Simulation summary

HSE06-D3(BJ)//r²SCAN+rVV10 gives the reaction N-H* + Ru(dmpd)2 → N-Ru(dmpd)* + Hdmpd (Ru(dmpd)2 = bis(2,4-dimethylpentadienyl)ruthenium) at a full inhibitor layer of acetic acid (bound by AcOH + NH2* → C2H3O2* + NH3; 4.3 per nm²), less one molecule per cell, on amorphous Si3N4 with 4.3 NH2 and 4.3 NH per nm² (1.16 nm² cell) (remark: not checked against measurements; its edge-sharing tetrahedra may be unusually reactive; one patch of a glass that a learned potential made; the slab has a lower form) an energy of the separated products relative to the separated reactants of 1.12 eV.

ωB97M(2)//PBE0-D3(BJ) gives the gas-phase reaction Ir(iPr-amd)(CO)2 + H2 → IrH(CO)2 + HiPr-amd (iPr-amd: N,N'-diisopropylacetamidinato) (remark: not checked against measurements) a 298 K reaction enthalpy of 204.5 kJ mol⁻¹.

HSE gives an N vacancy near the interface of SiO2 on Si3N4 (5.8 Å into the amorphous Si3N4 from interface 1, at a site bonded to 3 Si) (remark: one site in one model) a net spin moment of the cell at charge -1 of 0.00 μ_B and a smallest Si-Si interatomic distance across the vacant site (charge state -1) of 2.38 Å.

CCSD(T)//ωB97X-D3(BJ) gives the gas-phase bond fission of GeF(OH)₂ yielding Ge(OH)₂ + F (remark: not checked against measurements) a ΔE_diss(0 K) of 3.10 eV.

scalar-relativistic r²SCAN gives a neutral Mg atom interacting with a neutral Br atom in vacuum (lowest electronic state found, relative to the separate atoms) (remark: not checked against measurements; the basis may hold a barely bound electron too tightly) an interaction energy at a separation of 0.6 Å of 506.9 eV.

PBE0-D3(BJ)/SMD//B3LYP-D4 with 12 explicit outer waters gives the aqueous equilibrium [Au(H2O)4]³⁺ + NO3⁻ ⇌ [Au(NO3)(H2O)3]²⁺ + H2O (ligand, in any protonation state: nitrate) (remark: the same calculation in ωB97M-V/SMD missed its lab check; the method's mean absolute error on like measurements is 2.2 log units) a base-10 logarithm of the binding constant K at 25 °C of 2.3.

ωB97M-V/C-PCM//B3LYP-D4 predicts that Si nitride Si-N bond cleavage by H₂PO₄⁻ (SiF₃-NHSiH₃ cluster, aqueous phase) (3 further explicit waters, etchant at 1 mol/L, associative path) (remark: this method missed its lab check) has a Gibbs energy of the third reaction intermediate (adduct) minus the summed Gibbs energies of the individual reactants at 25 °C of -58.0 kJ mol⁻¹, a G(TS4) − G(separated reactants) for Si-N cleavage at 25 °C of -21.0 kJ mol⁻¹ and a ΔG(separated reactants → product complex) at 25 °C of -52.1 kJ mol⁻¹.

PBE0-D3(BJ)//ωB97X-D3(BJ) gives the gas-phase dissociative electron attachment e⁻ + GeCl3(NEt2) → GeCl3⁻ + NEt2 (remark: not checked against measurements) a minimum energy thermochemically required for the reaction at 0 K of -0.86 eV.

r²SCAN-D4//ωB97X-D3(BJ) predicts that the gas-phase dissociative electron attachment e⁻ + ZnCl(dmae) → Zn(dmae) + Cl⁻ (dmae: 2-dimethylaminoethoxo) (remark: not checked against measurements) has a minimum energy thermochemically required for the reaction at 0 K of 1.09 eV.

ωB97M-V/SMD//B3LYP-D4 predicts that the aqueous cleavage of the Si-Si bond of SiH3-SiH3 (a cluster model of silicon) by F⁻ (3 further explicit waters, etchant at 1 mol/L, associative path) (remark: this method missed its lab check) has an electronic energy of the product complex relative to the isolated reactants of -91.9 kJ mol⁻¹.

r²SCAN+rVV10 predicts that interstitial Al in 2H-MoS2 in P63/mmc (remark: the spin is unsure; a lower state may be missing) has an unpaired electron number in the q = +3 state of 0.0, an unpaired electron number in the q = +2 state of 1, an unpaired electron number in the q = +1 state of 0.0 and a m_loc(Al), q = +2, PAW-sphere projection of 0.10 μ_B.

r²SCAN+rVV10 gives tris(acetylacetonato)ruthenium adsorbed on a full inhibitor layer of (dimethylamino)trimethylsilane (bound by SiMe3(NMe2) + H* → SiC3H9* + C2H7N; 0.7 per nm²) on methylated amorphous SiO₂ as a model for SiOCH, with 2.8 Si–CH₃ nm⁻² and 1.4 OH nm⁻² (1.45 nm² cell) (remark: not checked against measurements; crowded by its periodic images; one patch of a glass that a learned potential made; the slab may have a lower form) an E_ads of the molecule (negative = bound) of -1.11 eV.

r²SCAN-D4//ωB97X-D3(BJ) gives the ligand-exchange channel of the gas-phase PtCl₂(CO)₂ + SiH₃N(CH₃)₂ reaction leading to Pt(N(CH₃)₂)Cl(CO)₂ + SiH₃Cl (remark: not checked against measurements) a ΔHr(T = 298 K) of 36.8 kJ mol⁻¹.

r²SCAN predicts that Cu in Fm3̄m, No. 225 (remark: not checked against measurements) has a bulk ballistic conductance per unit area along [110] at 300 K of 1.17 ×10¹⁵ S/m².

B2GP-PLYP-D3(BJ)//ωB97X-D3(BJ) gives the gas-phase dissociative electron attachment e⁻ + RhCp(C2H4) → RhCp⁻ + C2H4 (remark: not checked against measurements) a minimum energy thermochemically required for the reaction at 0 K of 1.51 eV.

LAK on r²SCAN geometries gives an In atom (bonded to 5 O; 3.55 Å from the defect) at an O vacancy (charge 0; the missing O was bonded to 2 In, 1 Ga and 1 Zn; nearest metals Zn at 1.8 Å, Ga at 1.9 Å, In at 2.6 Å, In at 2.6 Å and Ga at 3.3 Å) in low-density amorphous InGaZnO₄ (4.75 g/cm³) (remark: such values missed their lab check, which had only other elements; a learned potential made the glass) a ¹¹⁵In quadrupolar coupling constant C_Q of 97 MHz.

r²SCAN gives an O atom (bonded to 1 In, 1 Ga and 1 Zn; 2.82 Å from the defect) at an O vacancy (charge 0; the missing O was bonded to 2 In and 2 Zn; nearest metals Zn at 1.7 Å, In at 1.7 Å, In at 2.3 Å, Zn at 3.0 Å and Ga at 3.5 Å) in amorphous In-Ga-Zn oxide (In:Ga:Zn = 1:1:2) (remark: not checked against measurements; a learned potential made the glass; the structure isn't a minimum in HSE06; with the core hole its sign may differ) an O 1s binding energy shift in the initial-state approximation, relative to the O mean in the pristine film of 0.56 eV and a change in the atom's initial-state O 1s binding energy on introducing the defect of 0.20 eV.

r²SCAN+rVV10//rev-vdW-DF2 predicts that PtCl₂(CO)₂* on Si-terminated PtSi(011) (setting with b < a < c) (remark: the same calculation in rev-vdW-DF2 missed its lab check; a pose with a barely broken bond is lower; some starts fell apart, so it may be short-lived) has an adsorption energy ΔE_ads (exothermic negative) of -2.07 eV and an E_form (ref. Pt(s), CH₄(g), H₂O(g), HCl(g), H₂(g)) of 2.90 eV.

LDA on r²SCAN+rVV10 geometries predicts that a vacuum-separated ZrO₂ (110) slab containing 8 cation planes and constructed from the non-centrosymmetric orthorhombic structure (space group Pca2_1) (polar axis c, at -1.5% biaxial strain, bare) (remark: not checked against measurements) has an E_surf (mean of both faces, relative to the equally strained crystal) of 1.8 J/m2, a total energy minus that of the strain-free bulk P21/c structure of 540.2 meV per cation, a bulk energy change from the unstrained monoclinic (P21/c) phase to the parent crystal at the slab's strain of 34.2 meV per cation and an unsigned vacuum potential jump ΔV_vac between opposite faces of 0.01 eV.

ωB97M-V/SMD//B3LYP-D4 predicts that the Si(SiH₃)₂F-H + HO₂⁻ reaction (aqueous Si-H oxidation, cluster model of Si) (3 further explicit waters, etchant at 1 mol/L, multistep oxidation) (remark: this method missed its lab check; probably too high, as this functional overestimates saddles with a long O-O bond) has a Δ‡G at 25 °C (greatest increase from the reactants or any preceding local minimum) of 68.7 kJ mol⁻¹, a decadic logarithm of the Eyring–Polanyi rate per bond in s⁻¹ at 25 °C with etchant at 1 mol dm⁻³ of 0.8 and an Eyring log(k2/M⁻¹ s⁻¹) per bond at 25 °C and infinite dilution of 5.9.

HSE gives an adatom of Y on free-standing monolayer 1T-SnS2 (remark: such sites, shapes and spins missed their lab check) a Δz of Y above the outermost atomic plane (q = +1) of 0.98 Å, a Bader partial charge on the Y atom, cell charge +1 of 1.88 e, a total spin moment, charge state -1 of 0.0 μ_B, a d_min(Y–S) in charge state -1 of 2.50 Å, a Δz of Y above the outermost atomic plane (q = -1) of 0.91 Å and a Bader partial charge on the Y atom, cell charge -1 of 1.86 e.

r²SCAN + Landauer transport predicts that the Ta-terminated (111) interface of NaCl-structure TaN with (111)-oriented FCC Cu (listed from the bottom up, matched at 9:13 surface cells, strained by up to 1.2%, each crystal's close-packed rows turned from the last one's by 14°) (remark: this method missed its lab check on sharp joins of pure metals; an idealized interface) has a Sharvin-corrected specific resistance of 1.42 fΩ m², an average electron backscattering probability at the interface for incidence from the lower TaN of 72.7 %, an electron reflection coefficient R (mean), top Cu side incidence of 58.5 % and an area-normalized Landauer conductance of 0.4609 ×10¹⁵ S/m².

transition-state theory on optB88-vdW//r²SCAN+rVV10 predicts that the reaction O-H* + HfCp(NMe2)3 → O-Hf(C5H5)(NMe2)2* + HNMe2 (HfCp(NMe2)3 = (cyclopentadienyl)tris(dimethylamido)hafnium) at a full inhibitor layer of butyltrihydroxysilane (bound by Si(nBu)(OH)3 + OH* → SiC4H11O3* + H2O; 4.2 per nm²) on amorphous HfO2 with 6.7 OH per nm² (1.19 nm² cell, gas at 10 Pa) (remark: not checked against measurements; from a constrained structure, not a true saddle; one patch of a glass that a learned potential made; the final products' energy is unknown; the reference layer relaxed to a lower form; with estimated vibrations) has a log10 of the net rate per site in s⁻¹ at 150 °C, ignoring competing reactions of -81.7, a log10 of the net rate per site in s⁻¹ at 250 °C, ignoring competing reactions of -67.4 and a log10 of the net rate per site in s⁻¹ at 350 °C, ignoring competing reactions of -57.8.

binary-encounter-Bethe (BEB) theory on Hartree-Fock orbitals with an ωB97M-V threshold predicts that gaseous ScI2(OH) (name: hydroxodiiodoscandium) (remark: not checked against measurements; Hartree-Fock's electronic state may differ from DFT's) has a Maxwellian electron-impact ionization rate coefficient at Te = 2 eV of 7.9e-16 m³/s, a Maxwellian electron-impact ionization rate coefficient at Te = 3 eV of 5.7e-15 m³/s, a Maxwellian electron-impact ionization rate coefficient at Te = 5 eV of 3.2e-14 m³/s and a Maxwellian electron-impact ionization rate coefficient at Te = 10 eV of 1.4e-13 m³/s.